pseudobrookite Ga2TiO5; HSE06 (on a learned potential's structures, which DFT didn't relax again where its forces were small, with any size correction from that potential's own relaxations, and in HSE06's lattice) (remark: here with no correction for the supercell's size); HSE06 migration barrier of interstitial Cu along the lowest-energy path: 1.114 eV
Gd2WO6 (space group P212121), (120) surface; DFT-r2SCAN; semilocal electron affinity χ = E_vac − EC: 3.21 eV; ionization potential (semilocal DFT): 7.02 eV
Sr5Si3(103) slab (space group I4/mcm, no. 140); DFT-r2SCAN; specific surface energy: 0.8 J m-2
Tm5MgIn3(10-10) slab (space group P6_3/mcm, no. 193); RPBE; adsorption energy of atomic hydrogen at the GGA-RPBE level: -1.10 eV; OH adsorption energy using the revised PBE functional of Hammer, Hansen and Nørskov: -2.63 eV; RPBE adsorption energy of H relative to that of OH: 1.53 eV